DFT results

Task: estimate the r²SCAN ΔSCF on r²SCAN+rVV10 geometries result for a surface Cu atom (bonded to 9 Cu, and to Al of the adsorbate; level with the adsorbate-free surface's top heavy atom; Cu-Cu 2.47 to 2.57 Å, Cu-adsorbate Al 2.83 Å) beside the adsorbed product of the step AlMe3 → AlMe2* + Me* on pristine copper (111) substrate (areal coverage of 1.14 per square nanometer) (remark: its lab check passed, but had no case like this; the product may have lower forms).
Answer: Cu 2p3/2 binding energy (referenced to the Fermi level, calibrated to one measured line) 932.62 eV, Cu 2p3/2 binding energy shift relative to the substrate peak -0.19 eV, Cu 2p3/2 CLS in the initial-state approximation, relative to the substrate peak -0.28 eV and final-state contribution to the Cu 2p3/2 core-level shift relative to the substrate peak 0.09 eV